Simulation summary

We ran HSE06 hybrid DFT on the F–Li complex (F_O–Li_Zn) in IGZO (InGaZnO4) in P2/m, monoclinic (Ga and Zn ordered in rows, charge +1, spin 1/2, on the O site with 3 In and 1 Zn at a mean 2.12 Å, about Cs symmetry, nucleus: Ga with 5 O at 1.85 to 2.09 Å, 1.97 Å from the atom with the most spin, mean of 2 alike) (remark: the isotropic part lacks core polarization) and found that its smallest-magnitude principal value of the ⁶⁹Ga hyperfine tensor is -65.1 MHz, its intermediate-magnitude principal value of the ⁶⁹Ga hyperfine tensor is -66.9 MHz and its largest-magnitude principal value of the ⁶⁹Ga hyperfine tensor is -69.1 MHz.
We ran HSE06 at r2SCAN's lattice on the C–Li complex (C_Si–Li_i) in quartz (silica) in P3221, trigonal (charge -1, C1 symmetry, local vibrational mode: the 2nd highest of 3, an asymmetric O-C-O stretch, in a phonon gap) (remark: its lab check passed, but had no case like this) and found that its harmonic vibrational frequency is 1064 1/cm.
When Ga substituting for P in zinc-blende indium phosphide in F-43m, cubic (net magnetization 3 μB (q = +1), 2 μB (q = 0)) is calculated with r2SCAN meta-GGA (remark: the same atoms are lower as another defect; the spin is unsure; such values missed their lab check), the lattice relaxation energy in charge state +1, starting from the relaxed structure of charge state 0 is 0.22 eV, the electron–phonon coupling strength (Huang–Rhys factor) in charge state +1, from the geometry of charge state 0 is 15, the effective phonon frequency ħΩ for charge state +1 in the +1/0 configuration coordinate diagram is 13 meV, the lattice relaxation energy in charge state 0, starting from the relaxed structure of charge state +1 is 0.26 eV, the electron–phonon coupling strength (Huang–Rhys factor) in charge state 0, from the geometry of charge state +1 is 15 and the effective phonon frequency ħΩ for charge state 0 in the +1/0 configuration coordinate diagram is 15 meV.
When the decomposition of MoO(OH)* to MoO* + OH* on the Si-terminated (10-11) facet of hexagonal-phase MoSi2 is calculated with harmonic transition-state theory on RPBE//rev-vdW-DF2 (remark: the barrier may be far too high, as the path may not begin at the reactant's lowest pose), the log10 of the forward rate constant in s⁻¹ at 200 °C is 3.2, the log10 of the forward rate constant in s⁻¹ at 300 °C is 5.0, the log10 of the forward rate constant in s⁻¹ at 400 °C is 6.2 and the log10 kb (s⁻¹ per site, unit coverages) at 300 °C is 7.1.
We ran rev-vdW-DF2 on MoO2F adsorbed on the Mo(110) surface precovered with 16.9 × 10^14 Si atoms/cm² (supercell area of 1.12 nm²) (remark: this method missed its lab check on clean surfaces; the surface itself rearranges; the layer rearranges into a higher form than its reference, and a lower one may exist; an adsorbed state may be short-lived) and found that its energy of adsorption (negative = exothermic) is -3.16 eV and its E_ads − E_ads(clean surface), positive if weaker is 2.15 eV.
We ran r2SCAN meta-GGA on an O atom (bonded to 2 In and 2 Zn; 3.01 Å from the defect) at interstitial H (charge -1; as H on metal; nearest metals Zn at 1.6 Å, In at 2.0 Å, Zn at 2.8 Å, Zn at 3.5 Å and Zn at 3.6 Å) in a-InGaZnO (In:Ga:Zn = 2:1:2) (remark: such values missed their lab check; a learned potential made the glass; usually not the lowest form at this charge) and found that its ¹⁷O quadrupolar coupling constant C_Q is 2.97 MHz and its asymmetry parameter η of the electric field gradient tensor is 0.47.
We ran r2SCAN-D4//ωB97X-D3(BJ) on the GaF2⁺ + Cl + 2e⁻ channel in electron ionization of gaseous GaF2Cl (remark: not checked against measurements) and found that its thermochemical onset at 0 K is 13.45 eV.
When the ionization equilibrium C8H6O4 ⇌ H⁺ + C8H5O4⁻ (aqueous) (ligand, in any protonation state: phthalate) is calculated with PBE0-D3(BJ)/SMD//B3LYP-D4 with 12 explicit outer waters (remark: the method's mean absolute error on like measurements is 1.6 log units), the −log₁₀ Ka (T = 25 °C) is 1.4.
We ran rev-vdW-DF2//r2SCAN+rVV10 on CF2 adsorbed on the hydroxylated (0001) surface of α-Al2O3, with 15.3 bridging OH groups per nm² (adsorbed as the whole molecule, 0.73 per square nanometre) (remark: not checked against measurements) and found that its adsorption energy, defined as E(adsorbate/surface) − E(surface) − E(free adsorbate) is -0.59 eV.
When an ordered monolayer of the carboxylic acid C12H24O3 (R-COOH → RCOO* + H*, R = 11-hydroxyundecyl, H* on a surface anion) on unmodified HfO2(-111) in the monoclinic phase (Γ = 2.29 molecules nm⁻², 1/cell) is calculated with r2SCAN+rVV10 on rev-vdW-DF2 geometries (remark: this kind of calculation missed its lab check; such changes were mostly too negative), the ΔΦ (vacuum level shift, no band bending) is -2.06 eV.
We ran r2SCAN+rVV10 on the reaction SiMe2(NMe2)2 → C6H17N2Si* + H* (by C-H scission, on the surface's metal atoms; SiMe2(NMe2)2 = bis(dimethylamino)dimethylsilane) on bare TiN(100) slab (surface cell area 1.16 nm²) (remark: not checked against measurements) and found that its reaction energy to the adsorbed products, relative to the separated reactants is -1.25 eV.
When the (111) CTB in carbon (C) in Fd-3m, cubic (p = 2×10²⁰ cm⁻³) is calculated with HSE06 on r2SCAN geometries (remark: not checked against measurements; the cell has little or no gap), the fault energy per unit area is 133 mJ/m².
We ran a collision-limit estimate on CCSD(T)//PBE0-D3(BJ) on the gas-phase reaction PMe2(OiPr) → PMe2 + OiPr (remark: not checked against measurements) and found that its log10 of an upper bound on the high-pressure rate constant in s⁻¹ at 200 °C is -20.5, its log10 of an upper bound on the high-pressure rate constant in s⁻¹ at 300 °C is -13.5 and its log10 of an upper bound on the high-pressure rate constant in s⁻¹ at 400 °C is -8.6.
We ran r2SCAN with HSE06 band edges on a Ni substitutional in diamond cubic silicon in Fd-3m, cubic (remark: this method missed its lab check on levels) and found that its ZPL position for hole capture by a center of charge -1 is 0.73 eV.
We ran DFT (PBEsol) on Hf0.5Zr0.5O2:Ge (Pca2₁, Ge on 6.25% of cation sites) (Hf15Zr15Ge2O64 SQS (one configuration), (001) film strained biaxially by 0%, collective polarization reversal, anions crossing the cation planes, Pbcm-mediated) (remark: the same calculation in r2SCAN+rVV10 missed its lab check; real films switch at far lower fields) and found that its forward-switching intrinsic Ec, from the steepest gradient of the energy–polarization path is 18.0 MV/cm and its backward-switching intrinsic Ec, from the steepest gradient of the energy–polarization path is 18.2 MV/cm.
When atomic C adsorbed on Rh(211) precovered with 7.5 O per nm² (1.07 nm² cell) is calculated with optB88-vdW//rev-vdW-DF2 (remark: the same calculation in rev-vdW-DF2 missed its lab check on clean surfaces; the layer rearranges into a higher form than its reference, and a lower one may exist), the formation energy w.r.t. CH4(g) + H2(g) is 1.54 eV and the E_ads − E_ads(clean surface), positive if weaker is 0.47 eV.
We ran DFT (PBEsol) on a (110) MgO/BeO superlattice in the rock-salt structure (cation planes per layer: 2 and 1 alternating, stress: 0, space group: P21/m, axes: pseudocubic, a ≤ b) (remark: the same calculation in PBEsol on the r2SCAN+rVV10 structure missed its lab check) and found that its optical dielectric constant ε_opt (E ∥ a) is 3.14, its ε^∞_bb is 3.14 and its high-frequency dielectric constant along c is 3.15.
When one impact of a neutral 8 eV He atom on bare W(100) (incident along the normal, on a line that passes 1.46 Å from W at the top and 1.59 Å from W at the top, slab at 0 K) is calculated with r2SCAN molecular dynamics (remark: one trajectory, not a mean), the kinetic energy of the retained atoms at the end of the 119 fs run is 0.33 eV, the rise in the system's potential energy when the run ends at 119 fs is 0.37 eV and the energy dissipated by the damping representing the surrounding solid by the end of the 119 fs run is 0.04 eV.
When the band of the Mo-F stretch of F bonded to Mo (one mode per cell) at the reacting site after the step MoF6 → MoF5* + F* on clean (0001) surface of ruthenium (1.0 nm² surface cell) is calculated with r2SCAN+rVV10 (remark: not checked against measurements; the product may have lower forms), the absolute IR intensity A per cell (E-field perpendicular to the surface) is 53 km/mol.
We ran r2SCAN on r2SCAN+rVV10 geometries on a surface Cu atom (bonded to H and 9 Cu, and to Ge of the adsorbate; 0.1 Å above the adsorbate-free surface's top heavy atom; one of 2 alike) beside reacted Ge2H6 (split into Ge2H5 (on Cu) and H (on Cu)) on bare Cu(111) (coverage 1.14 per nm²) (remark: other products may be lower) and found that its ground-state Bader charge of Cu is 0.07 e, its Bader charge on Cu in the core-hole state, including the charge of the hole is 0.59 e and its initial-state Cu 2p3/2 CLS range over like atoms (max − min) is 0.07 eV.
When NH2⁻ formation from gaseous Bi(NH2)3 by electron-induced ion-pair dissociation, leaving Bi(NH2)2⁺ is calculated with ωB97M-V//ωB97X-D3(BJ) (remark: not checked against measurements), the thermochemical onset at 0 K is 8.41 eV.
We ran HSE06 hybrid DFT on interstitial Zn in α-Si3N4 in P31c (remark: a lower state may be missing; the host's gap may be too narrow; this method missed its lab check) and found that its (+/2+) double donor level above the valence band is 2.74 eV, its (+/2+) double donor level below the conduction band is 3.39 eV, its (0/+) donor level above the valence band is 3.44 eV and its (0/+) donor level below the conduction band is 2.69 eV.
We ran r2SCAN meta-GGA on Ga-doped wurtzite Al0.75Sc0.25N with Ga on 8.33% of cation sites ((0001) film, εxx = εyy = -2%, single SQS cell (Al32Sc12Ga4N48)) (remark: the same calculation in r2SCAN+rVV10 missed its lab check) and found that its high-frequency relative permittivity ε∞ perpendicular to c is 4.84 and its high-frequency dielectric constant parallel to the c axis is 5.05.
We ran r2SCAN+rVV10//rev-vdW-DF2 on the reaction CCHCH2CHCCH2CH2CHO* + O* → CCHCH2CHCCH2CH2CO* + OH* on the Ir(111) surface (remark: the same calculation in rev-vdW-DF2 missed its lab check) and found that its activation energy relative to the separately adsorbed reactants is 0.78 eV.
We ran rev-vdW-DF2 on the Al/Ru-terminated (110) face of RuAl with one tungsten atom substituted at a top-layer aluminum site (remark: this method missed its lab check on pure metals) and found that its energy to replace one aluminum atom with tungsten using the elemental solids as reservoirs is 1.00 eV and its segregation energy relative to the equivalent site 4.2 Å below the surface (negative if this site is favored) is 0.69 eV.
When the perovskite phase of PbTiO3 (coherently strained (001) film, biaxial ε∥ = -2%, P4mm symmetry, referred to pseudocubic axes with b ≥ a) is calculated with r2SCAN+rVV10 (remark: not checked against measurements), the mean Ti polar displacement along the a axis is 0.000 Å, the average b-axis polar displacement of titanium atoms is 0.000 Å and the mean Ti polar displacement along the c axis is 0.314 Å.
When the breakup of the free NbBr⁺ molecular ion into atomic niobium and Br⁺ is calculated with ωB97M-V//ωB97X-D3(BJ) (remark: not checked against measurements; includes a large, rough spin-orbit shift), the D(0 K) is 8.42 eV.
We ran r2SCAN meta-GGA on an O vacancy with added F near the interface of amorphous HfO2 on amorphous InGaZn4O7 (5.4 Å into the amorphous HfO2 from interface 1) (remark: one site in one model; the defect moves or rebonds away from this site; a lower structure may be missing; not checked against measurements) and found that its E_bind (> 0 if bound) relative to interstitial F 4.1 Å into amorphous HfO2, EF at VBM (a-InGaZn4O7) is -1.02 eV, its F dissociation energy to interstitial F 4.1 Å into a-HfO2, EF at mid-gap of a-InGaZn4O7 is 0.12 eV and its E_bind (> 0 if bound) relative to interstitial F 4.1 Å into amorphous HfO2, EF at CBM (a-InGaZn4O7) is 0.12 eV.
We ran r2SCAN meta-GGA on a Zn atom (bonded to 4 O; 2.49 Å from the defect) at an O vacancy holding two H (charge +2; as one H on metal and a hydroxyl; the missing O was bonded to 2 Ga and 1 Zn; nearest metals Ga at 1.9 Å, Ga at 2.0 Å, Zn at 2.9 Å, Ga at 3.3 Å and Ga at 3.3 Å) in a-InGaZnO (In:Ga:Zn = 1:3:2) (remark: not checked against measurements; a learned potential made the glass; without the cell's charged background, about 0.2 eV higher per unit of positive charge; with the core hole its sign may differ) and found that its Zn 1s XPS binding energy shift (initial-state approximation) referenced to the mean of all Zn sites in the defect-free film is 0.19 eV and its Zn 1s BE shift (initial state only, same atom, defective minus pristine) is 0.63 eV.
We ran CCSD(T)//ωB97X-D3(BJ) on the gas-phase addition of N2H4 to VOCl3 to form V(NH2NH)(OH)Cl3 (remark: not checked against measurements) and found that its heat of reaction ΔH at 298 K is 38.1 kJ mol⁻¹.
We ran r2SCAN+rVV10 on La-substituted polar orthorhombic Hf0.5Zr0.5O2 with La on 12.5% of cation sites and 3.12% of the O sites vacant to compensate it (stress-free, Hf14Zr14La4O62 SQS supercell, one configuration) and found that its mean atomic charge of La from Bader analysis is 2.15 e, its mean atomic charge of Hf from Bader analysis is 2.73 e, its mean atomic charge of Zr from Bader analysis is 2.67 e and its mean atomic charge of O from Bader analysis is -1.36 e.
We ran r2SCAN+rVV10 on one Ga atom on free-standing monolayer 1T-ZrS2 with one S vacancy in the upper face (where it lands from above) (remark: this method missed its lab check) and found that its out-of-plane position relative to the sheet centre plane is 2.54 Å.